Simulation summary

compound	symmetry	system	theory	remark	result
3C-SiC	F-43m	V on C's site, charge +1, 2 unpaired electrons, V relaxed off the site, like an interstitial beside a vacancy, no free-carrier scattering	PBEsol (partly with r²SCAN force constants) + T-matrix and Boltzmann transport	the same calculation in r2SCAN missed its lab check on dopants that give free carriers; the defect's scattering is probably a little low; leaves out scattering by the defect's spin or reorientation; may not be converged in the phonon mesh; rough, as it's largely extrapolated to long waves; sensitive to a small gap between the defect's levels	lattice part of the thermal conductivity at 300 K with 1 × 10²¹ defects per cm³ 48.6 W/m·K
beta-silicon nitride	-	C_{N}, 2c site of nitrogen (threefold axis), +1 charge state, off-site relaxed C, no scattering by free carriers, direction average	HSE06 (partly with r²SCAN force constants) + T-matrix and Boltzmann transport	the same calculation in r2SCAN missed its lab check on dopants that give free carriers; the defect's scattering is probably a little low; this method makes the pure crystal's conductivity far too high	kL (300 K, defect conc. 1e17 cm⁻³) 204 W/m·K; lattice thermal conductivity at 300 K for a defect concentration of 1 × 10¹⁸ cm⁻³ 203 W/m·K; κph (T = 300 K, n_def = 1 × 10¹⁹ cm⁻³) 192 W/m·K; lattice heat conductivity for 1 × 10²⁰ defects per cubic centimetre at 300 K 140 W/m·K; lattice part of the thermal conductivity at 300 K with 1 × 10²¹ defects per cm³ 68.0 W/m·K
ZnInGaO4 (indium gallium zinc oxide)	R3m	K_{In}, modeled as ordered, 1 x 10^20 defects per cm^3 of charge -2, ignoring phonon scattering by free carriers, mean over all directions	HSE06 (partly with r²SCAN force constants) + T-matrix and Boltzmann transport	the same calculation in r2SCAN missed its lab check on dopants that give free carriers; the real, disordered material conducts heat much less well	κ_lat at 300 K with the defects modeled as pure mass disorder 23.2 W/m·K
monoclinic HfO2	P21/c	Mg on Hf's site, charge +1, 1 unpaired electron, no free-carrier scattering, 1e20 defects/cm³, axes a < b < c	r²SCAN + T-matrix and Boltzmann transport	this method missed its lab check on dopants that give free carriers; the defect's scattering is probably a little low; leaves out scattering by the defect's spin or reorientation; the host's anharmonic force constants fit less well than usual; rough, as a distortion around the defect is nearly unstable	a-axis phonon thermal conductivity at 300 K 8.90 W/m·K; phonon thermal conductivity in the b direction at 300 K 9.23 W/m·K; κ_lat normal to the ab plane at 300 K 7.74 W/m·K